Formula, System, Theory, Remark, Result
bare W(100), "one impact of a neutral 15 eV He atom, incident along the normal, on a line that passes 0.93 Å from W at the top and 1.44 Å from W 1.5 Å below the top, slab at 0 K, depths below the host's highest atom, negative above it", r2SCAN molecular dynamics, "one trajectory, not a mean", gain in potential energy (at 0.5 fs) 0.03 eV; gain in potential energy (at 2.9 fs) 0.10 eV; gain in potential energy (at 5.3 fs) 0.28 eV; gain in potential energy (at 7.8 fs) 1.08 eV; gain in potential energy (at 10.5 fs) 6.79 eV; gain in potential energy (at 13.6 fs) 3.62 eV
clean Si(100)-p(2×2) with buckled dimers, "one impact of a neutral 35 eV Ar atom, incident along the normal, aimed at a point 0.1 Å from the highest Si atom, on a line that passes 0.10 Å from Si at the top and 1.82 Å from Si 1.4 Å below the top, slab at 0 K, depths below the host's highest atom, negative above it", r2SCAN molecular dynamics, "one trajectory, not a mean", gain in potential energy (at 434.8 fs) 13.19 eV
clean Pt(111), "one impact of a neutral 6.8 eV Xe atom, incident at 30° from the normal, on a line that passes 1.00 Å from Pt at the top and 1.90 Å from Pt at the top, slab at 0 K, depths below the host's highest atom, negative above it", r2SCAN molecular dynamics, "one trajectory, not a mean", gain in potential energy (at 382.4 fs) 1.08 eV
clean monoclinic HfO2(-111) surface, "one impact of a neutral 35 eV Ar atom, incident along the normal, aimed at a point 0.1 Å from the highest atom, which is O, on a line that passes 0.10 Å from O at the top and 1.82 Å from Hf 0.9 Å below the top, slab at 0 K, depths below the host's highest atom, negative above it", r2SCAN molecular dynamics, "one trajectory, not a mean", gain in potential energy (at 1 fs) -0.01 eV; gain in potential energy (at 6 fs) 0.15 eV; gain in potential energy (at 11 fs) 1.86 eV; gain in potential energy (at 16.5 fs) 9.91 eV; gain in potential energy (at 20.5 fs) 14.86 eV; gain in potential energy (at 26.1 fs) 17.79 eV
H-terminated Si0.5Ge0.5(100)-(2×1) (one H per dimer atom) after addition of 4.9 HCl per nm², "recoil ejection of GeH2 from the surface, kick along the outward normal to the group GeH2 as a whole, which has 1 Ge-Si and 1 Ge-Ge bonds to the surface and whose Ge lies 3.36 Å below the highest atom, 1.22 nm² cell at 0 K, one trajectory after a recoil of 5.831 eV", r2SCAN molecular dynamics, -, gain in potential energy (at 13.99 fs) 0.82 eV; gain in potential energy (at 29.39 fs) 2.20 eV; gain in potential energy (at 49.19 fs) 3.51 eV; gain in potential energy (at 77.79 fs) 4.40 eV; gain in potential energy (at 123.2 fs) 4.65 eV; gain in potential energy (at 180.55 fs) 4.56 eV